Computed values

crystal; symmetry; method; result
trigonal PdCuAl2; P-3m1; PBEsol; volume 15.7 Å^3/atom
tetragonal Li2CrTe2; P-4m2; HSE03; magnetic moment 0.80 μB per atom